YFeGa (space group #12) / r²SCAN / ΔE_f -0.27 eV per atom